Computed values

[HISS] interstitial O near the interface of amorphous HfO2 on amorphous InGaZn4O7, 3.1 Å into the amorphous InGaZn4O7 from interface 1, bonded to 1 Ga + 1 In + 2 Zn at charge 0, bonded to 1 Ga + 1 In + 2 Zn at charge -2 (remark: one site in one model; shallow levels aren't counted; includes a wider rearrangement of the stack): stable charge with the Fermi level at the VBM of amorphous InGaZn4O7 = 0.00 e, stable charge with the Fermi level at the CBM of amorphous InGaZn4O7 = -2 e
[HSE06] O vacancy in the vicinity of the a-InGaZn4O7/a-Al2O3 interface, mixed Ga/In/Zn coordination (1/1/1), 6.7 Å inside a-InGaZn4O7 from interface 2 (remark: one site in one model; shallow levels aren't counted; a lower structure may be missing): stable charge with the Fermi level at the VBM of amorphous InGaZn4O7 = 2 e, stable charge with the Fermi level at the CBM of amorphous InGaZn4O7 = 0.00 e